Computed values

DFT (PBEsol) predicts that La$_{3}$Ni$_{2}$B$_{2}$N$_{3}$ [I4/mmm] has a heat of formation of -1.1 eV atom⁻¹.